Computed values

With DFT-r2SCAN, we obtain for the (100) surface of Cs2IrFCl5 (space group I4mm) (3.6 Å film) an E$_{vac}$ − E$_{CBM}$ of 5.5 eV.
Calculations on the (100) surface of MgZn2SSe2 (space group Imm2) (9.9 Å film) with HSE12 yield a calculated band-gap energy of 3.5 eV.
With HISS, we obtain for cubic Ge1 Pt1 Sn1 (space group F$\bar{4}$3m, #216) an electronic DOS in a window of about ±0.2 eV centered on the Fermi energy of 0.289 states/eV per atom and an avg. Fermi velocity v$_F$ of 9.653 10⁵ m/s.
With DFT (LDA), we obtain for P substituting for N in Ti4AlCN2 (space group P63/mmc) (8.33% P) an electronic DOS in a window of about ±0.4 eV centered on the Fermi energy of 0.419 states/eV per atom.
Calculations on triclinic O2 Sn1 Zn1 (space group P$\bar{1}$, #2) with DFT (LDA) yield a calculated maximum gap around the Fermi energy of 1.640 eV and a calculated gap between the highest occupied and lowest unoccupied levels of 1.640 eV.
With HISS, we obtain for a neutral sulfur-on-tungsten antisite (SW) in cubic K3 S4 W1 (space group I$\bar{4}$3m, #217) (supercell size: 32 atoms) an electronic DOS in a window of about ±0.4 eV centered on the Fermi energy of 0.380 states/eV per atom.
With HSEsol, we obtain for KCrS2 (space group P-3m1) a calculated band-gap energy of 2.3 eV.
Calculations on the (010) surface plane of orthorhombic In1 Sn5 (space group Cmmm, #65) (14.4-Å-thick slab) with DFT-PBEsol (remark: doubtful) yield an electronic DOS in a window of about ±0.2 eV centered on the Fermi energy of 0.494 states/eV per atom.
Calculations on rhombohedral C1 Ga1 Ta2 (space group R3m, #160) with DFT (LDA) yield an electronic DOS in a window of about ±0.4 eV centered on the Fermi energy of 0.321 states/eV per atom.
With DFT-PBEsol, we obtain for a neutral gallium-on-aluminum antisite (GaAl) (next to 2 As and 2 P) in monoclinic Al2 As1 Ga2 P3 (space group Pm, #6) (supercell size: 32 atoms) a calculated maximum gap around the Fermi energy of 1.260 eV and a calculated gap between the highest occupied and lowest unoccupied levels of 1.260 eV.
With DFT-HSE06, we obtain for orthorhombic Ag1 Au5 Cu1 (space group Imm2, #44) a volume of 17 A^3/atom.
Calculations on a neutral B interstitial in Sc2Rh5P2 (space group P4/mmm) (36-atom cell, from the pure elements) with r²SCAN+SOC (remark: doubtful: it includes the strain energy of another functional's geometry) yield a defect formation enthalpy ΔH$_f$ of 0.9 eV.
Calculations on the (010) surface plane of monoclinic Au1 Ga1 S2 (space group Cc, #9) (8.4-Å-thick slab) with DFT-PBEsol yield a calculated band-gap energy of 1.4 eV.
With DFT-r2SCAN, we obtain for the (100) surface plane of tetragonal Cu2 Ge1 In1 La1 (space group P4/nmm, #129) (6.4-Å-thick slab) an E$_{surf}$ of 1.3 J/m^2.
Calculations on the (100) surface of Sc4CNO2 (space group I4/mmm) (11.2 Å film) with DFT-HSE06 yield a calculated band-gap energy of 0.0 eV.
Calculations on a neutral Al vacancy in VAl2Cl8 (space group C2/c) (44-atom cell) with HSE06+D3(BJ) (remark: doubtful) yield a calculated maximum gap around the Fermi energy of 1.631 eV.
With DFT (LDA), we obtain for the (10-10) surface of ZrRh3Ge2 (space group P63/mmc) (3.7 Å film) (remark: doubtful: it includes the strain energy of another functional's geometry) an E$_{surf}$ of 2.2 J/m^2.
Calculations on a neutral Sc vacancy in YScAuAg (space group F-43m) (32-atom cell) with DFT-r2SCAN yield an electronic DOS in a window of about ±0.4 eV centered on the Fermi energy of 0.690 states/eV per atom.
With r²SCAN+rVV10, we obtain for rhombohedral tin disulfide (SnS$_2$) (space group R$\bar{3}$m, #166) a volume of 23 A^3/atom.
Calculations on hafnium on the lutetium site (HfLu) in hexagonal Fr1 Lu1 S2 (space group P6$_3$/mmc, #194) (site fraction 1/8) with DFT-HSE06 yield a calculated gap between the highest occupied and lowest unoccupied levels of 0.000 eV.
With rVV10, we obtain for a 2D form of monoclinic S3 Se5 Sn3 Ti1 (space group Pm, #6) (number of layers: 2) a calculated band-gap energy of 0.2 eV.
With DFT-PBEsol, we obtain for the (110) surface plane of tetragonal Ca1 Zn5 Zr4 (space group P4/mmm, #123) (7.1-Å-thick slab) an E$_{surf}$ of 1.5 J/m^2.
Calculations on hexagonal N5 V2 W3 (space group P$\bar{6}$m2, #187) with DFT-PBEsol yield an electronic DOS in a window of about ±0.4 eV centered on the Fermi energy of 0.383 states/eV per atom.
With HSEsol, we obtain for a 2D form of CoC$_4$N$_2$H$_4$Cl$_2$ an E$_{vac}$ − E$_{CBM}$ of 4.0 eV.
With PET-MAD-S 1.6+D3(BJ) (machine-learned potential), we obtain for BaSr5Au4Zn4As8 (space group C2/m) an isotropic aggregate V$_S$ of 2.134 km/s and a Debye temperature derived from elastic moduli of 245.6 K.
With PBE0, we obtain for sulfur on the bromine site (SBr) in monoclinic Br2 Cl4 Tl2 Zr1 (space group C2/m, #12) (site fraction 1/8) a calculated gap between the highest occupied and lowest unoccupied levels of 2.438 eV, a net spin magnetisation per cell of 1 μB and a maximum atom-resolved spin moment of 0.680 μB.
With r²SCAN+D4, we obtain for chlorine on the selenium site (ClSe) (next to 3 K, 2 Sr and 1 Th) in monoclinic K2 Se4 Sr1 Th1 (space group P2/m, #10) (site fraction 1/16) (remark: doubtful: the moment doesn't fit the electron count, so bands are partly filled on this k-mesh) a net spin magnetisation per cell of 0.819 μB and a maximum atom-resolved spin moment of 0.084 μB.
With MACE-MPA-0 (machine-learned potential), we obtain for Nb4Mn5Al (space group P4/mmm) (remark: without LO-TO splitting) an ω$_{max}$(Γ) of 305 cm-1.
Calculations on the (100) surface plane of orthorhombic B2 La3 N4 (space group Immm, #71) (5.4-Å-thick slab) with N12 (remark: doubtful: it includes the strain energy of another functional's geometry) yield an E$_{surf}$ of 1.2 J/m^2.
With rVV10, we obtain for a neutral selenium-on-sulfur antisite (SeS) (site 4 of 4) in trigonal Hf2 S4 Se2 Sn1 (space group P3m1, #156) (36-atom supercell, referenced to the pure elements) a defect formation enthalpy ΔH$_f$ of 0.6 eV.
With DFT-PBEsol, we obtain for a neutral oxygen interstitial (O$_{i}$) in trigonal C1 Ga6 Ta10 (space group P$\bar{3}$1m, #162) (34-atom supercell, referenced to the pure elements) a defect formation enthalpy ΔH$_f$ of -3.2 eV.
Calculations on a neutral Cu interstitial in SnSi7C2Ge6 (space group Imm2) (32-atom cell, from the pure elements) with DFT-HSE06 (remark: doubtful: it includes the strain energy of another functional's geometry) yield a defect formation enthalpy ΔH$_f$ of -0.1 eV.